| compound | space group | system | measured | theory | result |
|---|---|---|---|---|---|
| CaSc2Au3 | P4/mmm | - | - | r²SCAN | density ρ 9.65 g/cm^3; signed distance to the hull of all other phases (positive above) 7 meV per atom; E_coh 4.25 eV per atom; density of states at the Fermi level 0.60 per eV per atom |
| LiMgIn | P3m1 | - | - | r²SCAN | density ρ 3.92 g/cm^3; signed distance to the hull of all other phases (positive above) 46 meV per atom; E_coh 2.12 eV per atom; density of states at the Fermi level 0.24 per eV per atom |
| BiCuMo2O8 | C2/m | - | - | r²SCAN+rVV10 | density ρ 6.39 g/cm^3; E_coh 5.24 eV per atom |
| Ga3Se2S2 | C2/m | - | - | r²SCAN+rVV10 | density ρ 5.25 g/cm^3; signed distance to the hull of all other phases (positive above) 180 meV per atom; E_coh 3.50 eV per atom; density of states at the Fermi level 0.17 per eV per atom |
| RhGe | Pnma | - | density = 9.7 g/cm³ (calculated from X-ray cell) | r²SCAN | density ρ 9.65 g/cm^3; signed distance to the hull of all other phases (positive above) -58 meV per atom; E_coh 5.22 eV per atom; density of states at the Fermi level 0.46 per eV per atom |
| ScHfN2 | R-3m | - | - | r²SCAN | density ρ 9.10 g/cm^3; E_coh 7.10 eV per atom; density of states at the Fermi level 0.22 per eV per atom |
| Y2RuIn | Fm-3m | - | - | r²SCAN | density ρ 7.15 g/cm^3; signed distance to the hull of all other phases (positive above) 118 meV per atom; E_coh 4.64 eV per atom; density of states at the Fermi level 0.52 per eV per atom |
| La4PS3 | I4/mmm | - | - | r²SCAN+rVV10 | density ρ 5.49 g/cm^3; signed distance to the hull of all other phases (positive above) 1 meV per atom; E_coh 6.05 eV per atom; density of states at the Fermi level 0.46 per eV per atom |
| Sr3PbZr4(AsO4)8 | C2/m | ISPIN = 1 | - | r²SCANh | density ρ 4.50 g/cm^3 |
| PdAu2 | C2/m | - | - | r²SCAN+rVV10 | density ρ 16.97 g/cm^3; signed distance to the hull of all other phases (positive above) 4 meV per atom; E_coh 4.12 eV per atom; density of states at the Fermi level 0.31 per eV per atom |
| monoclinic FePO4 | - | - | density = 3.049 g/cm³ (γ, crystal structure) | r²SCAN+U | density ρ 3.01 g/cm^3; signed distance to the hull of all other phases (positive above) 11 meV per atom |
| KCuZrS3 | Cmcm | - | - | r²SCAN+rVV10 | density ρ 3.80 g/cm^3; signed distance to the hull of all other phases (positive above) -72 meV per atom; E_coh 4.87 eV per atom |